DFT results

| crystal | system | theory | remark | magnitude of the difference between its faces' vacuum levels [eV] |
|---|---|---|---|---|
| Pbcn TiO2 (001) slab model (α-PbO2 prototype, 6 cation layers, no substrate) | 3 H2O adsorbed per side per 50 Å², (2×1) surface unit cell, indices of the 4.5 × 5.5 × 4.9 Å bulk cell | r²SCAN on r²SCAN+rVV10 geometries | not checked against measurements; sensitive to the arrangement of H | 0.00 |